Cohesive energy: theory against experiment

Ti7O13 (P-1): calculated: DFT-r2SCAN 6.78 eV/atom | lab: 6.5599 eV per atom (triclinic, 0 K)
rock-salt CaO (Fm-3m): calculated: r2SCAN+rVV10 5.81 eV/atom; DFT-r2SCAN 5.68 eV/atom; diffusion Monte Carlo on cohesion (with LDA's fixed nodes) 5.51 eV/atom; RPA, on the r2SCAN structure 5.24 eV/atom; AFQMC 5.516 eV/atom; the RPA on formation and cohesion (on r2SCAN's orbitals) 5.24 eV/atom; AFQMC on cohesion (with the RPA's size correction) 5.52 eV/atom; AFQMC, on the r2SCAN structure 5.53 eV/atom | lab: 1062.5 kJ/mol, or 5.506 eV per atom (298.15 K, enthalpy of atomisation at 298 K); 1061 kJ/mol, or 5.498 eV per atom (atomization energy of the solid, per formula unit)
griceite (LiF): calculated: DFT-r2SCAN 4.4 eV/atom; RPA, on the r2SCAN structure 4.24 eV/atom; the RPA on formation and cohesion (on PBE's orbitals) 4.19 eV/atom; the RPA on formation and cohesion (on r2SCAN's orbitals) 4.24 eV/atom; diffusion Monte Carlo on cohesion (with LDA's fixed nodes) 4.45 eV/atom; r2SCAN+rVV10 4.46 eV/atom; DFT-PBE 4.33 eV/atom; AFQMC 4.461 eV/atom | lab: 4.35 eV per atom (single crystal); 202.11 kcal/mol, or 4.3821 eV per atom (single crystal, 0 K)
cubic MgO2: calculated: DFT-r2SCAN 4.33 eV/atom; AFQMC on cohesion (with the RPA's size correction) 4.28 eV/atom; r2SCAN+rVV10 4.44 eV/atom; diffusion Monte Carlo on cohesion (with LDA's fixed nodes) 4.2 eV/atom | lab: 303.6 kcal/mol, or 4.388 eV per atom (single crystal, atomization enthalpy at 298.15 K)
HfI4 (C2/c): calculated: r2SCAN+rVV10 3.52 eV/atom | lab: 3.18 eV per atom (heats of formation)
CdCl2-type NiCl2 (R-3m): calculated: r2SCAN+rVV10 3.64 eV/atom; DFT-r2SCAN 3.49 eV/atom; RPA, on the r2SCAN+U+rVV10 structure 3.17 eV/atom | lab: 3.33 eV per atom; 3.37 eV per atom (heats of formation)
cubic CaF2: calculated: diffusion Monte Carlo, on the r2SCAN structure 5.41 eV/atom; AFQMC on cohesion (with the RPA's size correction) 5.45 eV/atom; r2SCAN+rVV10 5.62 eV/atom; DFT-PBE 5.33 eV/atom; DFT-r2SCAN 5.53 eV/atom; AFQMC 5.448 eV/atom; the RPA on formation and cohesion (on r2SCAN's orbitals) 5.2 eV/atom; RPA, on the r2SCAN structure 5.2 eV/atom | lab: 1548 kJ/mol, or 5.348 eV per atom
KAlSi2O6 (I41/a): calculated: r2SCAN+rVV10 6.2 eV/atom | lab: 5.7718 eV per atom (leucite, 298 K, thermochemical)
VCl3 (R-3): calculated: r2SCAN+rVV10 3.91 eV/atom; DFT-r2SCAN 3.76 eV/atom | lab: 3.76 eV per atom (heats of formation)
IrBr3 (C2/m): calculated: r2SCAN+rVV10 3.4 eV/atom | lab: 3.06 eV per atom (heats of formation)
TiO (Fm-3m): calculated: r2SCAN+rVV10 6.46 eV/atom; DFT-PBE 6.48 eV/atom; DFT-r2SCAN 6.27 eV/atom | lab: 6.42 eV per atom (cubic, atomization enthalpy at 298 K, thermochemical cycle)
rock-salt YbS: calculated: r2SCAN+rVV10 5.17 eV/atom; DFT-r2SCAN 4.95 eV/atom | lab: 199.4 kcal/mol, or 4.323 eV per atom (mass spectrometry)